Simulation summary

crystal; case; theory; remark; quadrupole coupling C_Q of ¹⁷O [MHz]
InGaZnO4 (amorphous, low density, 5.53 g/cm³); "O atom (bonded to 2 Ga; 2.30 Å from the defect) at an O vacancy holding two H (charge +2; as one H on metal and a hydroxyl; the missing O was bonded to 2 In and 2 Zn; nearest metals In at 1.9 Å, In at 2.1 Å, Zn at 2.4 Å, Zn at 3.1 Å and Ga at 3.6 Å)"; HSE06 on r²SCAN geometries; "such values missed their lab check; a learned potential made the glass"; -6.22